Calculations on PbBaN2C2S2Cl2 (Pm, monoclinic) with DFT (LDA) (remark: doubtful: it includes the strain energy of another functional's geometry) yield a mixing energy relative to BaNCSCl and PbNCSCl in the P21/m structure of 7.515 meV/atom. With DFT-PBEsol, we obtain for the (001) surface plane of lithium niobate (LiNbO3) (C2/c, monoclinic) (19.6 Å thin film) a VBM depth below vacuum of 6.27 eV. With DFT (LDA), we obtain for Mg4AsBr3Cl2 (P-62m, hexagonal) a mixing energy relative to Mg4AsCl5 and Mg4AsBr5 in the P-62m structure of -9.468 meV/atom, a direction-averaged hole mass mh (harmonic mean) of 2.801 m₀, a G_VRH of 10.38 GPa, an E_Hill of 28.60 GPa, an elastic tensor component C11 of 53.29 GPa and an elastic tensor component C12 of 47.43 GPa. With DFT-PBE, we obtain for SnPbSTe (R3m, rhombohedral) (remark: doubtful: the cell is unstable against strain in DFT) an elastic tensor component C11 of 64.17 GPa, an elastic tensor component C12 of 29.84 GPa, an elastic tensor component C13 of 22.25 GPa, an elastic tensor component C33 of 39.76 GPa and an elastic tensor component C44 of -5.95 GPa. With PBE+D3(BJ), we obtain for a sheet of indium monosulfide (InS) (P6_3/mmc, hexagonal) (4 layers thick) a mean nearest-neighbour distance of 2.531 Å, a thickness t measured between outermost atomic centres of 29.39 Å and an average interlayer spacing of 8.071 Å. Calculations on a neutral Li antisite on the Al site (site 1 of 2) in Al3AgLi2O6 (C2/m, monoclinic) (36 atoms/cell) with revPBE yield a highest spin moment of any atom of 0.273 μ_B. Calculations on a C atom occupying a B lattice site (3-fold site) in Ru2B3 (P6_3/mmc, hexagonal) (x_C = 5.56%) with DFT-r2SCAN yield an a of 2.912 Å, a c-axis length of 12.74 Å, a mean dopant-site bond length (CN = 3) of 1.810 Å and a ΔV_atom/V_atom of -0.171 %. With DFT-r2SCAN, we obtain for a Sb atom occupying a Si lattice site (site 2 of 2) in PdPtSi2 (Pmn2_1, orthorhombic) (x_Sb = 25%) a DOS near EF (about ±0.4 eV) of 0.315 states/eV per atom. Calculations on Sb substituting for Te in marcasite FeTe2 (Pnnm) (1 in 16) with DFT-r2SCAN yield an a of 5.279 Å, a b-axis length of 6.243 Å, a c-axis length of 3.839 Å, a mean dopant-site bond length (CN = 3) of 2.579 Å and a ΔV_atom/V_atom of -0.482 %. With DFT-PBEsol, we obtain for a neutral N vacancy (2-fold site) in LiNa2N3O6 (Cm, monoclinic) (24 atoms/cell) a mean outward displacement of first-shell atoms from the defect site of -0.458 Å and a maximum host-atom displacement of 0.768 Å. With DFT-HSE06, we obtain for the (010) surface plane of Pb6SeS5 (C2/m, monoclinic) (19.2 Å thin film) a calculated electronic band gap of 0.78 eV. With DFT-r2SCAN, we obtain for the (11-20) surface of Cs4PBr (R-3m) (12.5 Å film) a CBM depth below vacuum of 1.52 eV.